Compound	Symmetry	Case	Theory	Remark	Energy relative to the C2 order with 38% unlike pairs [meV/atom]
Hg₃STe₂	C2	C2 configuration, 48% heteroatomic pairs	MACE-MPA-0 (machine-learned potential)	doubtful: a label or description may not fit the structure that was computed	-1.675